Computed values

formula, symmetry, case, theory, remark, result
quartz (silicon dioxide), #154, "N substituting for O (N(O)), charge +1, spin 1, about C1 symmetry, nucleus: O with 2 Si at 1.59 to 1.63 Å, 2.57 Å from the atom with the most spin", r2SCAN on HSE06 geometries, "HSE06, which gave the structure, may spread the hole too far; in a test radical the isotropic part was over 25% off the all-electron value", isotropic ¹⁷O hyperfine coupling a -12.0 MHz; axial ¹⁷O hyperfine coupling b (A∥ = a + 2b) -4.72 MHz
wurtzite-structure AlN containing 16.7 at.% calcium and 16.7 at.% hafnium relative to total cations, -, "(0001) film, equibiaxial strain -1%, one SQS realization (Al₃₂Ca₈Hf₈N₄₈), single polarization domain", r2SCAN+rVV10, this method missed its lab check, "piezoelectric constant d33,f of a clamped film (along its normal) 6.29 pm/V"
elementary step SiF₃N(CH₃)₂* + * → SiF₂N(CH₃)₂* + F* on tetragonal WSi₂(112) with Si termination, -, -, rev-vdW-DF2, not checked against measurements, reaction energy (each species adsorbed separately) -1.18 eV
β-LiPb, Pm-3m, r2SCAN structure, r2SCAN + Boltzmann transport with a constant relaxation time, this method missed its lab check on Hall coefficients for a constant mean free path; the lattice has imaginary phonons at 295 K in one or more functionals, ordinary weak-field Hall coefficient at 295 K (negative if electron-like) -0.092 ×10⁻¹⁰ m³/C
"AlN(10-10), with one OH on each top Al and one H on each top N, after replacing 6.5 OH per nm² by F", -, 0.93 nm² slab cell, HSE06//r2SCAN+rVV10, the starting surface has a lower form, highest occupied level of the slab's upper half (relative to vacuum) -9.16 eV; lowest unoccupied level of the slab's upper half (relative to vacuum) -2.70 eV
amorphous HfO₂ with 6.7×10¹⁴ OH/cm², -, "phenylphosphonic acid adsorbed, in-plane cell area 1.19 nm²", transition-state theory on r2SCAN+rVV10, not checked against measurements; one patch of a glass that a learned potential made, Arrhenius activation energy of molecular desorption (250 °C) 2.09 eV; log10 of the prefactor of molecular desorption in s⁻¹ (250 °C) 20.1; log10 of the rate constant of molecular desorption in s⁻¹ (150 °C) -4.7; log10 of the rate constant of molecular desorption in s⁻¹ (250 °C) 0.0; log10 of the rate constant of molecular desorption in s⁻¹ (350 °C) 3.2; log10 of the rate constant of molecular desorption in s⁻¹ (450 °C) 5.6
bare Mo(110), -, "one impact of a neutral 25 eV Cl atom, incident along the normal, on a line that passes 0.87 Å from Mo at the top and 0.84 Å from Mo 2.1 Å below the top, slab at 0 K, depths below the host's highest atom, negative above it", r2SCAN molecular dynamics, "one trajectory, not a mean", gain in potential energy (at 329 fs) 6.38 eV
S at the coincidence boundary between Cu (111) and hexagonal wurtzite AlN (0001) terminated by Al, -, "solute at its lowest-energy site, one per 0.72 nm², with AlN strained -2.2% and -2.2% to fit a 13:9 surface-cell match at 13.9° rotation", r²SCAN, "an idealized interface, with no sites tried inside the AlN", shortest S-Al distance from the solute 2.32 Å; shortest S-Cu distance from the solute 2.53 Å; Bader charge of the S solute -1.06 e; Voronoi volume of the S solute 13.5 Å³
amorphous MoO3 with 4.1 OH per nm² (a model of molybdenum's native oxide), -, "reaction OH* + BuSH → SBu* + H2O (BuSH = butanethiol), 1.46 nm² cell", r2SCAN+rVV10, not checked against measurements; one patch of a glass that a learned potential made, "reaction energy (from the separated reactants to the adsorbed products) -0.04 eV; reaction energy (from the separated reactants to the separated products) 1.15 eV; reaction energy (from the separated reactants to the separated products, with the surface annealed) 0.98 eV; desorption energy of the gaseous product 1.19 eV"
the gas-phase reaction BH2(SiH3) → BH + SiH4, -, -, ωB97M(2)//PBE0-D3(BJ), not checked against measurements, reaction enthalpy at 298 K 323.1 kJ/mol
4H-SiC (P63mc) doped with 7.6×10²⁰ cm⁻³ Te (1.56% of the Si sublattice), -, "ordered array of neutral impurities on hexagonal (h) sites, 4 nearest-neighbor C, pure host's r2SCAN lattice, local symmetry 3m, spin-orbit coupling neglected", TASK on r2SCAN geometries, "not checked against measurements; another form is close in energy, and other methods may prefer it", "band velocity relative to the undoped band's (corrected for the array's band folding, conduction band, at the level that one electron per dopant would reach) 0.93; spectral weight kept by the unfolded band (conduction band, at the level that one electron per dopant would reach) 76 %; share of the band on Te (conduction band, at the level that one electron per dopant would reach) 6.5 %; share of the band on the replaced atom before doping (conduction band, at the level that one electron per dopant would reach) 1.1 %"
monoclinic tungsten(VI) oxide, #14, interstitial Cl atom (Clᵢ), r2SCAN with HSE06 band edges, a lower state may be missing; a further charge may be stable, highest stable charge 3 e; lowest stable charge -1 e
cubic tantalum monocarbide, #225, Co substituting for C (Co(C)), PBEsol on r2SCAN geometries, not checked against measurements, solution energy (against bulk Co and diamond) 2.78 eV
clean (110) surface of tungsten, -, "surface W atom (bonded to 2 H and 10 W, and to C and Hf of the adsorbate; 0.1 Å above the adsorbate-free surface's top heavy atom) beside reacted HfCp2Cl2 (split into C10H9ClHf (on W), H (on W) and Cl (on W)), surface concentration Γ = 0.88 nm⁻²", r2SCAN ΔSCF on r2SCAN+rVV10 geometries, "its lab check passed, but had no case like this; other products may be lower", "core-level W 4f7/2 binding energy (from the Fermi level, calibrated to one measured line) 31.42 eV; core-level W 4f7/2 binding-energy shift (relative to the substrate's own line) 0.03 eV; initial-state part of the W 4f7/2 shift (relative to the substrate's own line) 0.19 eV; final-state (screening) part of the W 4f7/2 shift (relative to the substrate's own line) -0.16 eV"
CH₂C(O)CHC(CH₂)O* → CH₂CCHC(CH₂)O* + O* on the Ni/Si-terminated NiSi(010) surface (lattice parameters b < a < c), -, -, r2SCAN+rVV10//rev-vdW-DF2, not checked against measurements, reaction energy (each species adsorbed separately) -0.78 eV
"polar orthorhombic (Pca21) Hf0.5Zr0.5O2 with La on 6.25% of the cation sites, Al on 6.25% of the cation sites and compensating vacancies on 3.12% of the O sites", -, "stress-free, one quasi-random Hf14Zr14La2Al2O62 cell", LDA, the polar phase is strongly distorted, mean static permittivity (at fixed strain) 36.5; static permittivity along the long axis a (at fixed strain) 21.0; static permittivity along b (at fixed strain) 28.0; static permittivity along the polar axis c (at fixed strain) 60.7